DFT results

crystal, space group, case, functional, remark, mean phonon-defect scattering rate from the mass change alone (2 THz) [ns⁻¹], mean phonon-defect scattering rate from the mass change alone (3 THz) [ns⁻¹], mean phonon-defect scattering rate from the mass change alone (4 THz) [ns⁻¹], mean phonon-defect scattering rate from the mass change alone (6 THz) [ns⁻¹], mean phonon-defect scattering rate from the mass change alone (8 THz) [ns⁻¹], mean phonon-defect scattering rate from the mass change alone (12 THz) [ns⁻¹]
3C-SiC, #216, "selenium atom occupying a carbon lattice site (SeC), q = +1, 1 unpaired spin, defect density 1e20 cm⁻³, without phonon-carrier scattering", r2SCAN + T-matrix and Boltzmann transport, this method missed its lab check on dopants that give free carriers; leaves out scattering by the defect's spin or reorientation; sensitive to a small gap between the defect's levels, 0.44, 3.0, 15, 250, 110, 62